DFT results

Formula	Symmetry	System	Method	Formation energy from the elements [eV atom⁻¹]
WCrBa2O6	I4/mmm, No. 139	-	r²SCAN+U	-2.75
Ca5P8	C2/m, No. 12	-	hybrid DFT (HSE06)	-1.00
InAg8As7Se16	P-1, No. 2	no spin	r²SCANh	-0.15
InGeSe	R-3m	-	HSE06+D3	-0.39